| compound | space group | system | measured | method | remark | result |
|---|---|---|---|---|---|---|
| Ta3Nb3Fe7 | R3m | - | - | r²SCAN | doubtful | mixing enthalpy with respect to R-3m Ta6Fe7 and R-3m Nb6Fe7 1.995 meV/atom |
| Fe3CoNi2(010) surface | C2/m | thickness t = 5.4 Å | - | GGA-PBE | - | N(E) within ~0.2 eV of E_F 1.125 states/eV per atom; near-E_F spin polarization -67.36 %; maximum site-projected spin moment 2.944 μB |
| Ba3CaF4Cl4 | I4mm | neutral chlorine vacancy defect (VCl) (13-fold site), 24-atom host supercell, chemical potentials taken from the elemental phases | - | r²SCAN | - | formation enthalpy 4.87 eV |
| 4H-ZnS | - | gallium substituting for zinc (GaZn) (site 1 of 2), substitution level 1/16 | - | GGA-PBEsol | - | lattice parameter a 3.805 Å; cell parameter along the c axis 12.46 Å; average distance from the dopant site to its 4 nearest neighbors 2.421 Å; relative change in mean atomic volume 1.459 % |
| Sc2GaN3(10-10) surface | P-3m1 | thickness t = 8.2 Å | - | GGA-PBE | - | theoretical lowest direct band-gap energy E_dir 0.939 eV |
| InGaO3 | R3c | neutral gallium vacancy defect (VGa), 40-atom host supercell, chemical potentials taken from the elemental phases | - | GGA-PBE | - | formation enthalpy 8.44 eV |
| NaGaSe2 | I4/mcm | (101) surface, 9.9 Å film | - | PBE0@PBE | - | valence band maximum below the vacuum level 6.38 eV |
| Ni2HfTiO6 | R3 | chromium substituting for nickel (CrNi) (site 2 of 2), substitution level 1/8 | - | GGA-PBE | - | substitution energy -2.09 eV |
| Be4ReGa | F-43m | cadmium substituting for gallium (CdGa), substitution level 1/4 | - | GGA-PBEsol | - | N(E) within ~0.4 eV of E_F 0.465 states/eV per atom |
| Fe4Co | C2/m | (100) surface, 6.9 Å film | - | GGA-PBEsol | doubtful | work function Φ 4.69 eV |
| GaAl6P7 | Cm | neutral P vacancy (site 3 of 7), 42-atom cell | - | HSE | doubtful | total spin moment per cell 0.500 μB; maximum site-projected spin moment 0.040 μB |
| wurtzite GaP | - | - | GaP (sphalerite, F-43m): formation enthalpy -24.4 kcal/mol, or -0.529 eV/atom (298 K, dissociation pressure) | GGA-PBEsol | doubtful: it includes the strain energy of another functional's geometry | enthalpy of formation -0.37 eV/atom |